Calculated properties

We ran r2SCAN0 on BaGeZr₂O₆ (Pmm2) and found that its calculated band gap is 5.47 eV.
As measured, SnS2 (CdI2 type, berndtite, P-3m1) has a band gap of 2.2 eV. When tin disulfide (SnS₂) (Fd3̄m) is calculated with PBE, the calculated band gap is 1.05 eV.